Calculated properties

crystal, system, theory, remark, result
pristine W(110), "(cyclopentadienyl)tris(dimethylamido)hafnium adsorbed on a full inhibitor layer of acetic acid (bound by AcOH → C2H3O2* + ½ H2; 7.4 per nm²), 1.48 nm² cell", r2SCAN+rVV10, -, shortest distance from the molecule's H to an inhibitor's H 2.19 Å; height of the precursor's Hf above the undisturbed layer's top heavy atom 4.4 Å; net Bader charge of the adsorbed molecule 0.00 e
pristine Ru(0001), "pentakis(dimethylamido)tantalum adsorbed on a full inhibitor layer of acetylacetone (enol) (bound by Hacac → C5H7O2* + ½ H2; 2.5 per nm²), 1.57 nm² cell", r2SCAN+rVV10, -, shortest distance from the molecule's H to an inhibitor's H 2.07 Å; height of the precursor's Ta above the undisturbed layer's top heavy atom 0.6 Å; net Bader charge of the adsorbed molecule 0.02 e
amorphous HfO2 with 6.7 OH per nm², "bis(ethylcyclopentadienyl)ruthenium adsorbed on a full inhibitor layer of aniline (bound by aniline + OH* → C6H6N* + H2O; 4.2 per nm²), less one molecule per cell,, 1.19 nm² cell", r2SCAN+rVV10, one patch of a glass that a learned potential made, shortest distance from the molecule's H to an inhibitor's H 2.24 Å; height of the precursor's Ru above the undisturbed layer's top heavy atom 0.7 Å; net Bader charge of the adsorbed molecule -0.01 e
pristine Cu(111), "pentakis(dimethylamido)tantalum adsorbed on a full inhibitor layer of butanethiol (bound by BuSH → C4H9S* + ½ H2; 6.1 per nm²), 1.48 nm² cell", r2SCAN+rVV10, -, shortest distance from the molecule's H to an inhibitor's H 2.27 Å; height of the precursor's Ta above the undisturbed layer's top heavy atom 4.7 Å; net Bader charge of the adsorbed molecule 0.00 e
bare TiN(100) slab, "bis(ethylbenzene)molybdenum adsorbed on a full inhibitor layer of ethanol (bound by EtOH → C2H5O* + ½ H2; 6.7 per nm²), 1.78 nm² cell", r2SCAN+rVV10, its electronic state is in doubt, shortest distance from the molecule's H to an inhibitor's H 2.17 Å; height of the precursor's Mo above the undisturbed layer's top heavy atom 3.9 Å; net Bader charge of the adsorbed molecule 0.10 e